At the r2SCAN ΔSCF on r2SCAN+rVV10 geometries level, a surface Hf atom (bonded to 6 O, and to C of the adsorbate; 0.8 Å below the adsorbate-free surface's top heavy atom) beside intact adsorbed AlMe3 on pristine monoclinic HfO2(-111) (at a coverage of 0.76/nm²) (remark: its lab check passed, but had no case like this; less sure for a transition metal in a compound) shows a ΔE_B(Hf 4f7/2) relative to the substrate line of 0.03 eV, a Hf 4f7/2 XPS shift due to initial-state effects, measured from the substrate's own peak of 0.01 eV and a final-state term of ΔE_B(Hf 4f7/2) relative to the substrate peak of 0.02 eV.

At the HSE06 ΔSCF on r2SCAN+rVV10 geometries level, a Hf atom (bonded to 4 O, and to O of the surface) of intact adsorbed Hf(OEt)4 on amorphous SiO2 surface with Si-CH3 species at an areal density of 4.1 nm⁻² (at a coverage of 0.34/nm²) (remark: not checked against measurements; one small patch, and a learned potential made the glass; less sure for a transition metal in a compound) shows a core-level Hf 4f7/2 binding-energy shift (relative to Hf bonded to 4 O in gaseous Hf(OEt)4) of -0.73 eV.

At the HSE06 ΔSCF on r2SCAN+rVV10 geometries level, a Hf atom (in C13H17HfO; bonded to O and 10 C, and to O of the surface) of reacted Hf(MeCp)2Me(OMe) (split into C13H17HfO (on O) and CH3 (on Cu)) on bare Cu2O(111) (coverage 0.81 per nm²) (remark: not checked against measurements; another termination may be more stable; the surface is metastable, as it has a lower form; includes a rearrangement of the slab; other products may be lower; less sure, as electrons probably drifted into a level that the hole pulls down; less sure for a transition metal in a compound) shows a core-level Hf 4f7/2 binding-energy shift (relative to Hf bonded to O and 11 C in gaseous Hf(MeCp)2Me(OMe)) of 0.77 eV.

According to r2SCAN ΔSCF on r2SCAN+rVV10 geometries, a Hf atom (bonded to O, H and 11 C, and to Mo of the surface) of intact adsorbed Hf(MeCp)2Me(OMe) on bare Mo(110) slab (at a coverage of 0.65/nm²) (remark: not checked against measurements; partly dissociated, with a bond stretched by over 18%; at best metastable, as a reacted form is lower; less sure for a transition metal in a compound) has a core-level Hf 4f7/2 binding-energy shift (relative to Hf bonded to O and 11 C in gaseous Hf(MeCp)2Me(OMe), after adding the adsorbate-free surface's work function) of 0.16 eV, an initial-state part of the Hf 4f7/2 shift (relative to Hf bonded to O and 11 C in gaseous Hf(MeCp)2Me(OMe), after adding the adsorbate-free surface's work function) of 2.53 eV and a final-state (screening) part of the Hf 4f7/2 shift (relative to Hf bonded to O and 11 C in gaseous Hf(MeCp)2Me(OMe), after adding the adsorbate-free surface's work function) of -2.37 eV.

At the HSE06 ΔSCF on r2SCAN+rVV10 geometries level, a Hf atom (in a molecule with no bond to the surface; bonded to O and 11 C) of intact adsorbed Hf(MeCp)2Me(OMe) on hydroxylated α-Al2O3(0001) slab carrying 15.3 bridging OH groups per square nanometer of surface (at a coverage of 0.73/nm²) (remark: not checked against measurements; less sure for a transition metal in a compound) shows a core-level Hf 4f7/2 binding-energy shift (relative to Hf bonded to O and 11 C in gaseous Hf(MeCp)2Me(OMe)) of -0.63 eV.

According to r2SCAN ΔSCF on r2SCAN+rVV10 geometries, a Hf atom (in Cl3Hf; bonded to 3 Cl, and to As of the surface) of the adsorbed product of the step HfCl4 → HfCl3* + Cl* on bare InAs (110) substrate (at a coverage of 0.64/nm²) (remark: not checked against measurements; the product may have lower forms; less sure, as electrons probably drifted into a level that the hole pulls down; less sure for a transition metal in a compound) has a Hf 4f7/2 core-level shift with respect to Hf bound to 4 Cl atoms in gaseous HfCl4 of -2.37 eV and a screening contribution to the Hf 4f7/2 binding energy shift with respect to Hf bound to 4 Cl atoms in gaseous HfCl4 of -2.36 eV.